Calculated properties

According to ωB97M-V/SMD//B3LYP-D4, the aqueous cleavage of the Si-N bond of SiF3-NHSiH3 (a cluster model of silicon nitride) by F⁻ (2 further explicit waters, etchant at 1 mol/L, associative path) (remark: this method missed its lab check; the change with temperature is unreliable; ωB97M-V's Si-N barriers are far below those from measured etch rates) has a Gibbs energy barrier at 80 °C (largest rise from the reactants or any minimum reached first) of 54.8 kJ/mol and a log10 of the Eyring rate per bond in s⁻¹ (80 °C, 1 mol/L of etchant) of 4.8. At the ωB97M-V/SMD//B3LYP-D4 level, the aqueous cleavage of the Si-O bond of Si(C(CH3)3)(CH3)2-OSiH3 (a cluster model of a silylated oxide or low-k film) by water (direct reaction in pure water with 3 more waters included explicitly, no intermediate adduct) (remark: this method missed its lab check; the change with temperature is unreliable) shows a Gibbs energy barrier at 80 °C (largest rise from the reactants or any minimum reached first) of 169.2 kJ/mol, a log10 of the Eyring rate per bond in s⁻¹ (80 °C, in pure water) of -12.2, a Gibbs energy barrier at 160 °C (largest rise from the reactants or any minimum reached first) of 183.3 kJ/mol and a log10 of the Eyring rate per bond in s⁻¹ (160 °C, in pure water) of -9.2. At the ωB97M-V/SMD//B3LYP-D4 level, Sn-N cleavage by aqueous HF₂⁻ etchant on surface-oxidized Sn nitride (surface cluster model Sn(OH)₃-NHSn(OH)₃) (3 additional explicit water molecules, 1 M etchant, pathway in which the metal first binds the incoming group) (remark: this method missed its lab check; the change with temperature is unreliable; the metal has fewer neighbors than in many solids, so may react far more easily than its film; the metal may hold too few waters; ωB97M-V's barriers on metals are below measured ones; forms with a further bridge, which can be much lower, were left out) shows a Gibbs energy barrier at 80 °C (largest rise from the reactants or any minimum reached first) of 71.0 kJ/mol and a log10 of the Eyring rate per bond in s⁻¹ (80 °C, 1 mol/L of etchant) of 2.4. At the ωB97M-V/SMD//B3LYP-D4 level, the oxidation of the Si–Ge bond in SiGe (modeled as a Si(OH)₃-GeH₃ cluster) by H₂O₂ together with F⁻ in aqueous solution (microsolvated by 3 additional waters, 1 M etchant with its components preassociated, oxidation via a stepwise route) (remark: this method missed its lab check; the change with temperature is unreliable; ωB97M-V's barriers for Ge and SiGe are far above those from measured etch rates) shows a Gibbs energy barrier at 80 °C (largest rise from the reactants or any minimum reached first) of 54.5 kJ/mol and a log10 of the Eyring rate per bond in s⁻¹ (80 °C, 1 mol/L of preassociated etchant) of 4.8. At the ωB97M-V/SMD//B3LYP-D4 level, the cleavage of the Ti–O bond by HCl in water for the TiF₃-OTi(OH)₃ cluster model of TiO₂ (pathway with the new ligand coordinating to the metal first, 3 additional explicit waters, preformed etchant complex at 1 mol/L) (remark: this method missed its lab check; the change with temperature is unreliable; the metal has fewer neighbors than in many solids, so may react far more easily than its film; the metal may hold too few waters; ωB97M-V's barriers on metals are below measured ones; forms with a further bridge, which can be much lower, were left out) shows a Gibbs energy barrier at 80 °C (largest rise from the reactants or any minimum reached first) of 63.8 kJ/mol and a log10 of the Eyring rate per bond in s⁻¹ (80 °C, 1 mol/L of preassociated etchant) of 3.4. At the ωB97M-V/SMD//B3LYP-D4 level, Si-Si bond breaking in Si(OH)F-Si by HF₂⁻/NH₄⁺ in water, edge site, ten-atom Si cage with H termination, (100)-face cluster model (explicit solvation by 3 extra waters, 1 molar etchant in preassociated form, associative channel) (remark: this method missed its lab check; the change with temperature is unreliable) shows a Gibbs energy barrier at 80 °C (largest rise from the reactants or any minimum reached first) of 52.9 kJ/mol and a log10 of the Eyring rate per bond in s⁻¹ (80 °C, 1 mol/L of preassociated etchant) of 5.0. At the ωB97M-V/SMD//B3LYP-D4 level, silicon nitride Si-N scission by OH⁻ with N(CH₃)₄⁺ (aqueous, cluster model Si(NHSiH₃)₂(NH₂)-NH₂) (explicit solvation by 3 extra waters, 1 molar etchant in preassociated form, associative channel) (remark: this method missed its lab check; the change with temperature is unreliable; ωB97M-V's Si-N barriers are far below those from measured etch rates) shows a Gibbs energy barrier at 80 °C (largest rise from the reactants or any minimum reached first) of 61.4 kJ/mol and a log10 of the Eyring rate per bond in s⁻¹ (80 °C, 1 mol/L of preassociated etchant) of 3.8. At the ωB97M-V/SMD//B3LYP-D4 level, the oxidative attack of H₂O₂ on the Si–Si bond of SiH(SiH₃)₂–SiH₃ (a cluster representing silicon) in water (1 extra explicit H2O, 1 M etchant, multistep oxidation) (remark: this method missed its lab check; the change with temperature is unreliable) shows a Gibbs energy barrier at 80 °C (largest rise from the reactants or any minimum reached first) of 149.0 kJ/mol and a log10 of the Eyring rate per bond in s⁻¹ (80 °C, 1 mol/L of etchant) of -9.2. According to ωB97M-V/SMD//B3LYP-D4, the aqueous oxidation of the Si-Si bond of SiH2(NH2)-SiH3 (a cluster model of silicon-rich nitride) by HO2⁻ (extra explicit H2O: 3, etchant: 1 mol/L, reaction type: multistep oxidation) (remark: this method missed its lab check; the change with temperature is unreliable; probably overstates the barrier, as another protonated group would leave first) has a Gibbs energy barrier at 80 °C (largest rise from the reactants or any minimum reached first, even off the path) of 49.5 kJ/mol and a log10 of the Eyring rate per bond in s⁻¹ (80 °C, 1 mol/L of etchant) of 5.5. According to ωB97M-V/SMD//B3LYP-D4, the Ge(OH)F₂-OSiH₃ + H₃O⁺ acid hydrolysis reaction (aqueous, Ge-O cleavage, SiGe oxide cluster model) (associative attack at 1 molar etchant, with 3 more water molecules included explicitly) (remark: this method missed its lab check; the change with temperature is unreliable; probably too high, as the hydronium must stay beside the bond) has a Gibbs energy barrier at 80 °C (largest rise from the reactants or any minimum reached first) of 62.6 kJ/mol, a log10 of the Eyring rate per bond in s⁻¹ (80 °C, 1 mol/L of etchant) of 3.6, a Gibbs energy barrier at 160 °C (largest rise from the reactants or any minimum reached first) of 79.5 kJ/mol and a log10 of the Eyring rate per bond in s⁻¹ (160 °C, 1 mol/L of etchant) of 3.4. According to ωB97M-V/SMD//B3LYP-D4, the oxidation of the Cd–Te bond in the CdTe cluster model Cd(OH)(H₂O)₂-TeH by Br₂ in aqueous solution (extra explicit H2O: 3, etchant: 1 mol/L, reaction type: multistep oxidation) (remark: this method missed its lab check; the change with temperature is unreliable; rough, as its top isn't a saddle; the metal has fewer neighbors than in many solids, so may react far more easily than its film; the metal may hold too few waters; ωB97M-V's barriers on metals are below measured ones) has a Gibbs energy barrier at 80 °C (largest rise from the reactants or any minimum reached first) of 25.1 kJ/mol and a log10 of the Eyring rate per bond in s⁻¹ (80 °C, 1 mol/L of etchant) of 9.1. At the ωB97M-V/SMD//B3LYP-D4 level, the aqueous cleavage of the Si-H bond of SiF3-H by OH⁻ with N(CH3)4⁺ (3 further explicit waters, etchant at 1 mol/L, its parts already together, associative path) (remark: this method missed its lab check; the change with temperature is unreliable; another path, with a much lower barrier, may be taken instead) shows a Gibbs energy barrier at 80 °C (largest rise from the reactants or any minimum reached first) of 103.1 kJ/mol and a log10 of the Eyring rate per bond in s⁻¹ (80 °C, 1 mol/L of preassociated etchant) of -2.4. According to ωB97M-V/SMD//B3LYP-D4, the oxidation of the Si–H bond in the silicon cluster model SiH(SiH₃)F–H by HO₂⁻ in aqueous solution (extra explicit H2O: 3, etchant: 1 mol/L, reaction type: multistep oxidation) (remark: this method missed its lab check; the change with temperature is unreliable; probably too high, as this functional overestimates saddles with a long O-O bond) has a Gibbs energy barrier at 80 °C (largest rise from the reactants or any minimum reached first) of 72.7 kJ/mol and a log10 of the Eyring rate per bond in s⁻¹ (80 °C, 1 mol/L of etchant) of 2.1. According to ωB97M-V/SMD//B3LYP-D4, the aqueous cleavage of the Si-C bond of Si(OH)2F-CH3 (a cluster model of a low-k organosilicate) by water (helped by NH3) (3 further explicit waters, etchant at 1 mol/L, associative path) (remark: this method missed its lab check; the change with temperature is unreliable) has a Gibbs energy barrier at 80 °C (largest rise from the reactants or any minimum reached first) of 164.7 kJ/mol and a log10 of the Eyring rate per bond in s⁻¹ (80 °C, 1 mol/L of etchant) of -11.5.